{"compound": "SnAuIn3", "space_group": "Cm", "method": "PBE", "mean bond length between the Au site and its 6 nearest neighbours [angstrom]": 2.843}